Calculated properties

* the reaction Mo(C6H6)2(g) + 8 SiHCl3(g) → MoSi2(s) + 2 C6H6(g) + 6 SiCl4(g) + 4 H2(g): ωB97M-V with measured sublimation enthalpies and rev-vdW-DF2's formation energy of the solid (remark: this method missed its lab check) reaction enthalpy at 298 K -3.58 eV
* reaction MoCp2Cl2(g) + SiH4(g) → Mo(s) + 2 CpH(g) + SiCl2(g) + H2(g): CCSD(T) with measured sublimation enthalpies reaction enthalpy at 298 K 0.77 eV